r2SCAN run on Fe7Ga (Im-3m, #229) finished: magnetic moment = 2.25 μB per atom